Computed values

tetragonal HfZrPt$_{2}$Pd$_{4}$ in P4/mmm, ε$_{biax}$ = -0.8% in the (110) plane | r2SCAN | ΔE vs. the undeformed cell: 2.001 meV per atom | mean in-plane stress σ$_{∥}$ (positive = tensile): -2.550 GPa
GeSiO4 in Fdd2, +3% uniaxial strain along [001], other dimensions held | MS0 | theoretical minimum direct band gap: 4.787 eV
rhombohedral GeS8Sc4Sn in #160 | PET-MAD-S 1.6 (machine-learned potential) (remark: without LO-TO splitting) | highest phonon wavenumber at q = 0 (without LO–TO splitting): 362 cm⁻¹
rhombohedral CoIn$_{2}$TiO$_{6}$ in R3, +2.25% biaxial strain parallel to (0001), zero out-of-plane strain | PBEsol | maximum spin magnetic moment on a single atom: 2.538 μ_B | ΔE vs. the undeformed cell: 13.92 meV per atom | mean in-plane stress σ$_{∥}$ (positive = tensile): 8.755 GPa
tetragonal LaIrCoSi$_{2}$ in I$\bar{4}$m2 | rMS-RPBEl | formation energy: -0.85 eV atom⁻¹
trigonal NaMgBiI$_{6}$ in P312 | MACE-MPA-0 (machine-learned potential) | bulk modulus B$_{0}$: 12 GPa
Ag in Im-3m, at 5 GPa | r2SCAN | density of states N(E) averaged over approximately E$_{F}$ ± 0.2 eV: 0.266 states/eV per atom | average v$_{F}$: 14.47 10⁵ m/s
hexagonal MoC$_{2}$ in P6/mmm, at the lattice parameters of MoB$_{2}$ | MS-PBEl | theoretical E$_{gap}$: 0.00 eV
monoclinic C$_{6}$Br$_{6}$ in P2$_{1}$/c, ε$_{biax}$ = -1.5% in the (100) plane | r²SCAN+D3(BJ) | cell volume per atom: 20.6 Å³ per atom
orthorhombic LaBiIn$_{2}$O$_{6}$ in Pmn2$_{1}$, ε$_{biax}$ = +0.5% in the (010) plane | r2SCAN | theoretical minimum direct band gap: 3.347 eV
Cs4MgCdSn2 in Cm | r2SCAN | density ρ: 3.978 g/cc | ⟨d$_{NN}$⟩: 3.420 Å | lattice parameter along the a axis: 16.52 Å | lattice parameter b: 12.12 Å | lattice constant c: 11.37 Å | interaxial angle β in the conventional cell: 94.73 degrees
LaAuZn2Si in Imm2, +2.4% uniaxial strain along [100] | PBEsol | density of states N(E) averaged over approximately E$_{F}$ ± 0.2 eV: 0.364 states/eV per atom | ΔE vs. the undeformed cell: 3.429 meV per atom | σ (uniaxial, tension positive): 2.542 GPa